RbTiF4 (space group Imma)
functional: DFT-r2SCAN
ρ: 3.25 g/cm3
energy relative to competing phases: 48 meV/atom
cohesive energy E_c: 4.96 eV atom⁻¹

beta-TiCl3
functional: r2SCAN+U+rVV10
ρ: 2.62 g/cm3
experiment: TiCl3 (hexagonal): density 2.64 g/cm³ (298 K)

LaRuAuP2 (space group P4/nmm)
functional: DFT-r2SCAN
ρ: 8.80 g/cm3
energy relative to competing phases: 85 meV/atom
cohesive energy E_c: 5.02 eV atom⁻¹
D(E_F): 0.28 per eV per atom

tetragonal Gd4CBi2 (space group I4/mmm, no. 139)
functional: DFT-r2SCAN
magnetic moment: 4.28 Bohr magnetons per atom

La2MgPtO6 (space group P21/c)
functional: DFT-r2SCAN
ρ: 7.89 g/cm3
energy relative to competing phases: -61 meV/atom
cohesive energy E_c: 5.98 eV atom⁻¹

cubic Sc2MnIr (space group Fm-3m, no. 225)
functional: DFT-r2SCAN
magnetic moment: 0.99 Bohr magnetons per atom

rhombohedral La2NbReN6 (space group R3, no. 146)
functional: DD-r2SCANH with spin-orbit coupling
energy by which the lowest direct gap exceeds the band gap with the DD-r2SCANH functional: 0.17 eV

tetragonal TaNS (space group P4/nmm, no. 129)
functional: DFT-r2SCAN
calculated electronic band gap: 0.42 eV